DFT results

When BIrLaRh2 (No. 123) is calculated with r2SCAN, the electric field gradient Vzz at Ir is -24.0 ×10²¹ V/m², the ηQ(Ir) is 0.00, the absolute value of eQV_zz/h at the iridium nucleus is 473 MHz and the frequency of the uppermost Ir NQR line is 236 MHz.
We ran r2SCAN on Ca3IrCu2 (Pnma) and found that its electric field gradient Vzz at Ir is 11.4 ×10²¹ V/m², its ηQ(Ir) is 0.26, its absolute value of eQV_zz/h at the iridium nucleus is 225 MHz and its frequency of the uppermost Ir NQR line is 114 MHz.
When CeIr4B4 (P42/n) is calculated with r2SCAN, the electric field gradient Vzz at Ir is -11.9 ×10²¹ V/m², the ηQ(Ir) is 0.87, the absolute value of eQV_zz/h at the iridium nucleus is 235 MHz and the frequency of the uppermost Ir NQR line is 131 MHz.
When AuGe3Sr2 (No. 69) is calculated with r2SCAN, the electric field gradient Vzz at Au is 28.5 ×10²¹ V/m², the ηQ(Au) is 0.03, the absolute value of eQV_zz/h at the gold nucleus is 377 MHz and the frequency of the uppermost Au NQR line is 188 MHz.
When Ir2TaTi5 (No. 115) is calculated with r2SCAN, the electric field gradient Vzz at Ir is -4.52 ×10²¹ V/m² and the ηQ(Ir) is 0.25.
When AuBa2Ni (No. 38) is calculated with r2SCAN, the electric field gradient Vzz at Au is 20.4 ×10²¹ V/m² and the ηQ(Au) is 0.88.
We ran r2SCAN on Al3Au4Y (No. 123) and found that its electric field gradient Vzz at Au is -8.64 ×10²¹ V/m², its ηQ(Au) is 0.32, its absolute value of eQV_zz/h at the gold nucleus is 114 MHz and its frequency of the uppermost Au NQR line is 58.1 MHz.
We ran r2SCAN on Al6CaPt (No. 123) and found that its electric field gradient Vzz at Pt is 6.30 ×10²¹ V/m² and its ηQ(Pt) is 0.00.